First-principles data

Formula, Case, Method, Remark, Total electron-impact ionization cross section at 200 eV [Å²], Total electron-impact ionization cross section at 500 eV [Å²], Total electron-impact ionization cross section at 1000 eV [Å²]
gaseous CrO2H2, name: dihydridodioxochromium, binary-encounter-Bethe (BEB) theory on G0W0 levels//ωB97X-D3(BJ), not checked against measurements, 6.22, 3.97, 2.50